Task: estimate the B2GP-PLYP-D3(BJ)//ωB97X-D3(BJ) result for the gas-phase dissociative ionization e⁻ + AlMe2(vinyl) → AlMe2 + C2H3⁺ + 2 e⁻ (remark: not checked against measurements).
Answer: thermodynamic threshold energy at 0 K 12.48 eV

Task: estimate the TASK result for oxygen interstitial close to the amorphous SiO2/amorphous InGaZnO4 interface (within amorphous InGaZnO4, 1.1 Å off interface 2, attached to 3 In in charge state q = +2, to 1 Ga and 2 Zn in charge state q = -2) (remark: one site in one model; a metastable level in HSE06; the glass itself may hold the carrier; the defect moves or rebonds away from this site; the same calculation in HSE06 missed its lab check).
Answer: (0/-1) charge transition level above the VBM of amorphous InGaZnO4 0.83 eV

Q: What does r²SCAN+rVV10 give for a vacancy of W in free-standing monolayer WS2 (2H) under 2% biaxial compression (remark: a further charge may be stable)?
A: The q at EF = E_VBM + Eg/2 is 0.00 e.

Q: What does rev-vdW-DF2//r²SCAN+rVV10 give for the reaction O-H* + Hf(OiPr)4 → O-Hf(OiPr)3* + iPrOH (Hf(OiPr)4 = tetraisopropoxohafnium) at a full inhibitor layer of (dimethylamino)trimethylsilane (bound by SiMe3(NMe2) + H* → SiC3H9* + C2H7N; 2.8 per nm²), less one molecule per cell, on amorphous SiO2 with 4.1×10¹⁴ OH/cm² (slab cell with a surface area of 1.45 nm²) (remark: not checked against measurements; crowded by its periodic images; from a constrained structure, not a true saddle; one patch of a glass that a learned potential made; the slab has a lower form)?
A: The barrier height measured from the adsorbed state is 0.32 eV.